| Compound | Case | Functional | Remark | Shortest Sn–Cl bond length [Å] | Distance from Sn to its farthest bonded Cl neighbor [Å] | Distance from adsorbate Sn to the bonded surface Si atom [Å] | Perpendicular height above the outermost heavy atom of the adsorbate-free substrate [Å] |
|---|---|---|---|---|---|---|---|
| dimerized Si(100) (2×1) fully covered by OH/H pairs, one per dimer, with the OH groups in line along one side of the row | Sn atom (in Cl3Sn; bonded to 3 Cl, and to Si of the surface) of reacted SnCl4 (split into Cl3Sn (on Si) and Cl (on Si)), adsorption density 0.85 nm⁻² | r²SCAN+rVV10 | the surface is metastable, as it has a lower form; other products may be lower | 2.34 | 2.38 | 2.59 | 0.9 |